Simulation summary

Compound & Space group & Functional & Compression modulus [GPa] & measured \\
\hline
CoMn$_{2}$O$_{5}$(OH) & Pmn2$_{1}$ & r2SCAN & 215 & - \\
TiTcO$_{4}$ & Cmmm & r2SCAN & 243 & - \\
CuFeO2 & I213 & r2SCAN+U & 30 & CuFeO2 (delafossite, R-3m): bulk modulus 156 GPa (powder, 3rd-order Birch-Murnaghan fit, high-pressure XRD) \\
K4Mg2OsTaO6F6 & I4/mmm & r2SCAN+U+rVV10 & 129 & - \\